Simulation summary

ωB97M-V//ωB97X-D3(BJ) run on gaseous SnCl2(NH2)⁺, cation of: amidodichlorotin finished: ground-state spin multiplicity (2S + 1) = 1